First-principles data

transition-state theory on ωB97M-V//r2SCAN+rVV10 gives the reaction [C6H6N]* + HfCp(OMe)3 → OMe* + [C6H6N]Hf(C5H5)(OMe)2 (HfCp(OMe)3 = (cyclopentadienyl)trimethoxohafnium) at a full inhibitor layer of aniline (bound by aniline + OH* → C6H6N* + H2O; 4.2 per nm²) on amorphous HfO2 film surface with an areal OH density of 6.7/nm² (1.19 nm² supercell, gas pressure 10 Pa) (remark: not checked against measurements; one patch of a glass that a learned potential made; with estimated vibrations) an Arrhenius activation energy referenced to the adsorbed state at 250 °C of 1.36 eV, a log10 of the forward rate constant from the adsorbed state (s⁻¹) at 250 °C of -5.7, a lg(k_rev/s⁻¹), T = 250 °C of -0.7 and a base-10 logarithm of the reactive sticking coefficient, 250 °C of -17.2. transition-state theory on optB88-vdW//r2SCAN+rVV10 gives the reaction C3H7O* + H2O → iPrOH + OH* at a full inhibitor layer of isopropanol (bound by iPrOH → C3H7O* + ½ H2; 3.4 per nm²) on clean copper (111) surface (1.48 nm² supercell, gas pressure 10 Pa) (remark: r2SCAN+rVV10 missed its lab check on layers' densities and losses) an Arrhenius activation energy referenced to the adsorbed state at 250 °C of 0.06 eV, a log10 of the forward rate constant from the adsorbed state (s⁻¹) at 250 °C of 10.5, a lg(k_rev/s⁻¹), T = 250 °C of 12.5, a −kB d ln k_des/d(1/T) of the gaseous product at 250 °C of 0.80 eV, a log10 of the rate coefficient for desorption of the gaseous product in s⁻¹ at 250 °C of 9.8 and a base-10 logarithm of the reactive sticking coefficient, 250 °C of -3.9. transition-state theory on optB88-vdW//r2SCAN+rVV10 gives the reaction [C4H11O3P]* + Mo(cht)(CO)3 → [C4H11O3P]Mo(cht)(CO)2* + CO (Mo(cht)(CO)3 = tricarbonyl(cycloheptatriene)molybdenum) at a full inhibitor layer of butylphosphonic acid (bound by BuPO3H2 → PC4H10O3* + ½ H2; 5.4 per nm²) on clean tungsten (110) surface (1.48 nm² supercell, gas pressure 10 Pa) (remark: not checked against measurements; from a constrained structure, not a true saddle; with estimated vibrations) an Arrhenius activation energy referenced to the adsorbed state at 250 °C of 6.10 eV, a log10 of the forward rate constant from the adsorbed state (s⁻¹) at 250 °C of -49.3 and a base-10 logarithm of the reactive sticking coefficient, 250 °C of -60.6. transition-state theory on r2SCAN+rVV10 predicts that the reaction O-H* + RuCpEt(CO)2 → O-Ru(C5H5)(CO)2* + C2H6 (RuCpEt(CO)2 = dicarbonyl(cyclopentadienyl)(ethyl)ruthenium) at a full inhibitor layer of bis(dimethylamino)dimethylsilane (bound by SiMe2(NMe2)2 + H* → SiC4H12N* + C2H7N; 2.1 per nm²), less one molecule per cell, on amorphous SiO2 film surface with an areal OH density of 4.1/nm² (1.45 nm² supercell, gas pressure 10 Pa) (remark: not checked against measurements; one patch of a glass that a learned potential made; the reference layer relaxed to a lower form; the slab has a lower form; with estimated vibrations) has an Arrhenius activation energy referenced to the adsorbed state at 250 °C of 1.82 eV, a log10 of the forward prefactor in s⁻¹ at 250 °C, with the adsorbed state as the initial state of 12.8, a log10 of the forward rate constant from the adsorbed state (s⁻¹) at 250 °C of -4.7, a lg(k_rev/s⁻¹), T = 250 °C of -4.8, a −kB d ln k_des/d(1/T) of the gaseous product at 250 °C of 0.14 eV and a log10 of the frequency factor for desorption of the gaseous product in s⁻¹ at 250 °C of 14.0. transition-state theory on optB88-vdW//r2SCAN+rVV10 predicts that the reaction C8H18O3P* + H2 → OctPO3H2 + H* at a full inhibitor layer of octylphosphonic acid (bound by OctPO3H2 → PC8H18O3* + ½ H2; 5.0 per nm²) on pristine TiN(100) (1.78 nm² supercell, gas pressure 10 Pa) (remark: r2SCAN+rVV10 missed its lab check on layers' densities and losses; the saddle may be that of another motion) has an Arrhenius activation energy referenced to the adsorbed state at 250 °C of 1.67 eV, a log10 of the forward rate constant from the adsorbed state (s⁻¹) at 250 °C of -3.6, a lg(k_rev/s⁻¹), T = 250 °C of 10.5 and a base-10 logarithm of the reactive sticking coefficient, 250 °C of -39.3.